Simulation summary

crystal & functional & result \\
\hline
SiN(CH$_3$)$_2$ on Co/Si-terminated CoSi(100) & rev-vdW-DF2 & minimum adsorbate–surface N–Co distance 2.07 Å; minimum adsorbate–surface Si–Co distance 2.29 Å; shortest Si(adsorbate)–Si(surface) bond length 2.58 Å; internal C-N bond length of the adsorbate 1.48 Å; internal N-Si bond length of the adsorbate 1.95 Å \\
CH$_3$N(CH$_3$)CH(O)CHN(CH$_3$)CH$_3$ adsorbed on the Co (0001) facet & rev-vdW-DF2 & minimum adsorbate–surface N–Co distance 2.10 Å; minimum adsorbate–surface C–Co distance 2.03 Å; minimum adsorbate–surface O–Co distance 1.94 Å; longest C-N bond length in the adsorbate 1.50 Å; r(C–C) within the adsorbate 1.54 Å; internal C-O bond length of the adsorbate 1.40 Å \\